According to PET-MAD-S 1.6 (machine-learned potential), B₃Al₂P₄As (space group R3m) (remark: without LO-TO splitting) has a highest Γ-point phonon frequency of 768 1/cm.

At the PET-OMat-S (machine-learned potential) level, Sc2Se2Te (space group Immm) (remark: without LO-TO splitting) shows a highest Γ-point phonon frequency of 244 1/cm.

At the PET-MAD-S 1.6 (machine-learned potential) level, HgTlInSnBr₄ (space group Cm) (remark: without LO-TO splitting) shows a highest Γ-point phonon frequency of 128 1/cm.

At the HSE06 hybrid DFT level, LaPtNiZn (space group R3m) (remark: doubtful: differences from other cells or methods may come from unequal k-meshes, smearings or other settings; without LO-TO splitting) shows a highest Γ-point phonon frequency of 216 1/cm.

According to MACE-MPA-0 (machine-learned potential), Ba2Au2Sn (space group Immm) (+3% biaxial strain in the (100) plane) (remark: without LO-TO splitting) has a highest Γ-point phonon frequency of 79 1/cm.

At the HSE06 hybrid DFT level, InRhPdZn (space group F-43m) (on the lattice of CdRhPdZn) (remark: without LO-TO splitting) shows a highest Γ-point phonon frequency of 190 1/cm.

At the HSE06 hybrid DFT level, Zr₂CdN (space group Cmcm) (remark: without LO-TO splitting) shows a highest Γ-point phonon frequency of 536 1/cm.

At the rVV10 level, ZrSSe (space group P-3m1) (on the lattice of PtSSe) (remark: without LO-TO splitting) shows a highest Γ-point phonon frequency of 353 1/cm.

At the GGA-PBEsol level, Mg6CdZnS8 (space group P4/mmm) (remark: without LO-TO splitting) shows a highest Γ-point phonon frequency of 311 1/cm.

At the GGA-PBEsol level, Mg₂ZnO₃ (space group I4/mmm) (remark: without LO-TO splitting) shows a highest Γ-point phonon frequency of 558 1/cm.

According to HSE06 hybrid DFT, ZrTi₂Al₄ (space group I4/mmm) (remark: without LO-TO splitting) has a highest Γ-point phonon frequency of 414 1/cm.

According to MACE-MPA-0 (machine-learned potential), Mo₂TiSi₃ (space group Amm2) (+1.5% uniaxial deformation along [010], cell otherwise fixed) (remark: without LO-TO splitting) has a highest Γ-point phonon frequency of 350 1/cm.

At the GGA-PBEsol level, rhombohedral lanthanum aluminate (space group R3̄c) (+1.5% [11̄00]/[112̄0] shear strain) (remark: without LO-TO splitting) shows a highest Γ-point phonon frequency of 751 1/cm.

At the GGA-PBEsol level, Mo₂In₃Sb (space group Fmm2) (remark: without LO-TO splitting) shows a highest Γ-point phonon frequency of 229 1/cm.

At the PET-OMat-S (machine-learned potential) level, ZrRuZn₂ (space group P4/mmm) (remark: without LO-TO splitting) shows a highest Γ-point phonon frequency of 232 1/cm.

According to GGA-PBEsol, TiNb₂CN₂ (space group Amm2) (remark: without LO-TO splitting) has a highest Γ-point phonon frequency of 607 1/cm.